First-principles data

Ni<sub>5</sub>PtPd<sub>2</sub> in Cmmm by EAM (force field) → mean atomic volume 12 Å³ per atom
Sr2BiNbO6 in P4/mmm by LAK (remark: doubtful) → effective mass of electrons 2.20 m_0